With rev-vdW-DF2, we obtain for ordered Ge0.875Si0.125C (space group R3m) a N(E) within ~0.4 eV of EF of 0.165 states/eV per atom.
Calculations on Hf2ZrSnS8 (space group P2/m) with GW (G₀W₀@r²SCAN) yield a theoretical band-gap energy of 1.40 eV.
Calculations on CsRb3Cd4O2Se4 (space group P1) with HSE12s yield a theoretical band-gap energy of 2.52 eV.
With DFT-PBEsol, we obtain for Zr3SnN (space group Cmcm) a volumetric mass density of 7.538 g cm⁻³, an average nearest-neighbour interatomic distance of 2.403 angstrom, a lattice parameter a of 3.423 angstrom, a lattice parameter b of 11.69 angstrom, a lattice parameter c of 8.948 angstrom and a ⟨d⟩ from the Zr site to its 2 NNs of 2.266 angstrom.